beta-N₄Si₃, Ptᵢ, charge -1, spin 1/2, about C3h symmetry, nucleus: N with 3 Si at 1.74 to 1.77 Å, 2.55 Å from the atom with the most spin, mean of 3 alike
functional: DFT-HSE06
remark: this charge is never the stable one
¹⁴N principal hyperfine coupling constant (smallest in magnitude): 9.02 MHz
¹⁴N A-tensor eigenvalue of intermediate magnitude: 9.16 MHz
largest-magnitude principal component of the nitrogen-14 hyperfine interaction: 21.9 MHz
core polarisation term of the ¹⁴N isotropic HFCC: -4.17 MHz

BN (space group F-43m, No. 216), V_B-V_N, charge +1, spin 1/2, about Cs symmetry, nucleus: N with 3 B at 1.52 Å, with the most spin
functional: DFT-HSE06
¹⁴N principal hyperfine coupling constant (smallest in magnitude): 22.0 MHz
¹⁴N A-tensor eigenvalue of intermediate magnitude: 22.2 MHz
largest-magnitude principal component of the nitrogen-14 hyperfine interaction: 124 MHz
core polarisation term of the ¹⁴N isotropic HFCC: -33.6 MHz

N₂OSi₂ (space group Cmc2₁, No. 36), Cu_Si, charge 0, spin 3/2, about C1 symmetry, nucleus: N with 2 Si at 1.71 Å and 1 Cu at 1.88 Å, 1.88 Å from the atom with the most spin
functional: DFT-HSE06
¹⁴N principal hyperfine coupling constant (smallest in magnitude): 6.66 MHz
¹⁴N A-tensor eigenvalue of intermediate magnitude: 11.1 MHz
largest-magnitude principal component of the nitrogen-14 hyperfine interaction: 25.5 MHz
core polarisation term of the ¹⁴N isotropic HFCC: -7.24 MHz

alpha-Al2O3 (space group R-3c), N on O's site next to N on O's site, charge -1, spin 1/2, about C1 symmetry, nucleus: N with 4 Al at 1.84 to 1.99 Å, part of the defect, 2.61 Å from the atom with the most spin
functional: DFT-HSE06
¹⁴N principal hyperfine coupling constant (smallest in magnitude): 5.34 MHz
¹⁴N A-tensor eigenvalue of intermediate magnitude: 5.46 MHz
largest-magnitude principal component of the nitrogen-14 hyperfine interaction: 45.0 MHz
core polarisation term of the ¹⁴N isotropic HFCC: -12.9 MHz

wurtzite AlN (space group P6₃mc, No. 186), O_N-V_Al, charge 0, spin 1, about Cs symmetry, nucleus: N with 3 Al at 1.87 to 1.88 Å, with the most spin, mean of 2 alike
functional: DFT-HSE06
¹⁴N principal hyperfine coupling constant (smallest in magnitude): -2.46 MHz
¹⁴N A-tensor eigenvalue of intermediate magnitude: -2.73 MHz
largest-magnitude principal component of the nitrogen-14 hyperfine interaction: 49.6 MHz
core polarisation term of the ¹⁴N isotropic HFCC: -17.3 MHz

wurtzite GaN, Fe_Ga-V_N, charge +3, spin 5/2, about C3v symmetry, nucleus: N with 1 Fe at 1.90 Å and 3 Ga at 1.94 to 2.00 Å, 1.9 Å from the atom with the most spin, mean of 3 alike
functional: DFT-HSE06
¹⁴N principal hyperfine coupling constant (smallest in magnitude): 2.63 MHz
¹⁴N A-tensor eigenvalue of intermediate magnitude: 3.41 MHz
largest-magnitude principal component of the nitrogen-14 hyperfine interaction: 5.15 MHz
core polarisation term of the ¹⁴N isotropic HFCC: -1.86 MHz

4H-CSi, Hᵢ-Nᵢ, 4H polytype, charge +1, spin 1/2, about Cs symmetry, nucleus: N with 1 C at 1.35 Å and 2 Si at 1.75 to 1.77 Å, part of the defect and with the most spin
functional: DFT-HSE06
¹⁴N principal hyperfine coupling constant (smallest in magnitude): -6.08 MHz
¹⁴N A-tensor eigenvalue of intermediate magnitude: -6.31 MHz
largest-magnitude principal component of the nitrogen-14 hyperfine interaction: 69.4 MHz
core polarisation term of the ¹⁴N isotropic HFCC: -25.2 MHz

β-Ga2O3 (space group C2/m), N on O's site next to interstitial H, charge +1, spin 1/2, on the O site with 3 Ga at a mean 1.87 Å, about C1 symmetry, nucleus: N with 3 Ga at 1.87 to 1.96 Å, part of the defect and with the most spin
functional: DFT-HSE06
remark: this charge is never the stable one
¹⁴N principal hyperfine coupling constant (smallest in magnitude): -7.47 MHz
¹⁴N A-tensor eigenvalue of intermediate magnitude: -7.52 MHz
largest-magnitude principal component of the nitrogen-14 hyperfine interaction: 117 MHz
core polarisation term of the ¹⁴N isotropic HFCC: -42.0 MHz